Computed values

Q: What does r2SCAN+rVV10 on rescaled r2SCAN geometries give for O trapped at a vacancy of N in TiTaN2 (space group I41/amd) (remark: not checked against measurements; the real crystal is probably full of vacancies, unlike this ideal one)?
A: The log10 of the vacancies per host atom needed to trap half of the O (100 °C) is -56.1, the log10 of the vacancies per host atom needed to trap half of the O (400 °C) is -31.5 and the log10 of the vacancies per host atom needed to trap half of the O (800 °C) is -20.1.